Calculated properties

r2SCAN run on Mg8PdSn2 [Immm] finished: mean Bader effective charge QB of Mg = 1.40 e, mean Bader effective charge QB of Pd = -4.95 e, mean Bader effective charge QB of Sn = -3.12 e
r²SCAN+U+rVV10 run on CsTlCuCl4 [P21/m] finished: mean Bader effective charge QB of Cs = 0.88 e, mean Bader effective charge QB of Tl = 0.75 e, mean Bader effective charge QB of Cu = 0.96 e, mean Bader effective charge QB of Cl = -0.65 e
r2SCAN run on Sr2Mg4AlSn3 intermetallic [P-4m2] finished: mean Bader effective charge QB of Sr = 1.38 e, mean Bader effective charge QB of Mg = 1.43 e, mean Bader effective charge QB of Al = -1.18 e, mean Bader effective charge QB of Sn = -2.44 e
r2SCAN run on Sr6PtAu2 [Pnnm] finished: mean Bader effective charge QB of Sr = 1.10 e, mean Bader effective charge QB of Pt = -2.38 e, mean Bader effective charge QB of Au = -2.10 e
r2SCAN run on lanthanum zinc silicide La4ZnSi [F-43m] finished: mean Bader effective charge QB of La = 0.81 e, mean Bader effective charge QB of Zn = -1.20 e, mean Bader effective charge QB of Si = -1.85 e
r²SCAN+rVV10 run on Fr5AuO2Te [P4/mmm] finished: mean Bader effective charge QB of Fr = 0.77 e, mean Bader effective charge QB of Au = 0.06 e, mean Bader effective charge QB of O = -1.25 e, mean Bader effective charge QB of Te = -1.42 e
r²SCAN+rVV10 run on HfP2S7 [Fddd] finished: mean Bader effective charge QB of Hf = 2.23 e, mean Bader effective charge QB of P = 1.60 e, mean Bader effective charge QB of S = -0.78 e
r2SCAN run on YCoGa3 intermetallic [Pm-3m] finished: mean Bader effective charge QB of Y = 1.55 e, mean Bader effective charge QB of Co = -0.43 e, mean Bader effective charge QB of Ga = -0.37 e
r2SCAN run on La2AgGa3Al4 [P-4m2] finished: mean Bader effective charge QB of La = 1.40 e, mean Bader effective charge QB of Ag = -1.45 e, mean Bader effective charge QB of Ga = -1.77 e, mean Bader effective charge QB of Al = 0.99 e
r²SCAN+U+rVV10 run on silver copper palladium chloride Ag2CuPdCl6 [P1] finished: mean Bader effective charge QB of Ag = 0.63 e, mean Bader effective charge QB of Cu = 0.95 e, mean Bader effective charge QB of Pd = 0.69 e, mean Bader effective charge QB of Cl = -0.48 e
r2SCAN run on Y2PtZn intermetallic [Fm-3m] finished: mean Bader effective charge QB of Y = 1.64 e, mean Bader effective charge QB of Pt = -2.32 e, mean Bader effective charge QB of Zn = -0.97 e
r2SCAN run on La2ScHfPt2 intermetallic [Ibam] finished: mean Bader effective charge QB of La = 1.17 e, mean Bader effective charge QB of Sc = 1.52 e, mean Bader effective charge QB of Hf = 1.49 e, mean Bader effective charge QB of Pt = -2.67 e
r²SCAN+rVV10 run on La6As5F [C2/m] finished: mean Bader effective charge QB of La = 1.61 e, mean Bader effective charge QB of As = -1.75 e, mean Bader effective charge QB of F = -0.90 e
r2SCAN run on copper manganese indium selenide CuMn4InSe8 [F-43m] finished: mean Bader effective charge QB of Cu = 0.50 e, mean Bader effective charge QB of Mn = 1.20 e, mean Bader effective charge QB of In = 1.14 e, mean Bader effective charge QB of Se = -0.81 e
r2SCAN run on CrMnFe intermetallic [P3m1] finished: mean Bader effective charge QB of Cr = 0.24 e, mean Bader effective charge QB of Mn = 0.02 e, mean Bader effective charge QB of Fe = -0.26 e
r²SCAN+rVV10 run on C14H11NO3 [P21] finished: mean Bader effective charge QB of C = 0.05 e, mean Bader effective charge QB of H = 0.07 e, mean Bader effective charge QB of O = -0.65 e, mean Bader effective charge QB of N = 0.47 e